Simulation summary

Ga₃BNAs₃ (010) (Cm), slab thickness = 9.1 Å; r2SCAN+rVV10; ionization energy: 5.13 eV